Simulation summary

We ran DFT (PBEsol) on a Cu_{Mg} center in ordered SrMg0.5Zn0.5 (R3m) (1 in 7) and found that its a-axis lattice constant is 4.676 Å, its c is 22.77 Å, its ⟨d_NN⟩ (dopant site, 3-fold coordination) is 2.539 Å and its atomic volume change ΔΩ/Ω_0 is -1.988 %.

We ran DFT (PBEsol) on Al7La6 (R-3m) and found that its wavenumber of the lowest-lying optical phonon at the Brillouin zone centre (negative if imaginary) is 54.13 cm^-1.

We ran SevenNet-0 (machine-learned potential) on ordered Ba0.5Sr0.5V2MoO8 (C2/m) and found that its bulk elastic modulus is 51 GPa.

When the (100) GaPd8Te2 surface (P-1) (8.1 Å film) is calculated with DFT (r2SCAN) (remark: doubtful: the cells may differ in a second way, such as a distortion that only some of them made, so their differences needn't come from the stated change), the electron work function is 4.75 eV.

We ran DFT (PBEsol) on dihafnium nitride (Pnnm) and found that its calculated E_gap is 0.00 eV.

When Y9AgPd5Cu3 (Cm) (far pair) is calculated with DFT (r2SCAN) (remark: doubtful: the reference from which the result counts may be unsound), the defect pairing energy (negative when pairing is favourable) is 0.029 eV.

When CuMoTiHf (P4mm) is calculated with DFT (PBEsol) (remark: without LO-TO splitting), the highest optical phonon frequency at Γ is 277 cm^-1.

When ordered RbKZnSi0.5Ge0.5 (Amm2) is calculated with DFT (PBEsol), the hole effective mass m_h* harmonically averaged over directions is 1.106 mₑ, the Voigt–Reuss–Hill shear modulus is 8.14 GPa, the polycrystalline Young's modulus (Hill) is 21.09 GPa, the highest phonon frequency at q = 0 for the cell used in the calculation is 330.3 cm^-1, the RbKZnGe–RbKZnSi mixing energy (Amm2 endmembers as reference) is 0.019 meV per atom and the ν_H is 0.295.